Computed values

[DD-RSH-CAM] zircon (ZrSiO4), Rh at the Zr position: shortest Rh–O separation, defect charge +3 = 1.85 Å, Δr(Rh) from the lattice site, q = +3 = 0.52 Å, shortest Rh–O separation, defect charge 0 = 1.92 Å, Δr(Rh) from the lattice site, q = 0 = 0.51 Å, shortest Rh–O separation, defect charge -1 = 1.96 Å, Δr(Rh) from the lattice site, q = -1 = 0.48 Å
[r²SCAN] m-ZrO2, Rh at the Zr position (remark: this charge state isn't settled): shortest Rh–O separation, defect charge +4 = 1.87 Å, Δr(Rh) from the lattice site, q = +4 = 0.45 Å